atomic O adsorbed on α-cristobalite SiO2(101) with 4.9 Si-H per nm² (coverage 0.61 per nm²) was studied in rev-vdW-DF2//r2SCAN+rVV10 (remark: not checked against measurements; at best metastable, as a reacted form is lower in r2SCAN+rVV10; a bond of the surface opens), where its adsorption energy E_ads (negative = exothermic) equals -1.66 eV and its E_ads (vs. ½ O2) equals 1.42 eV.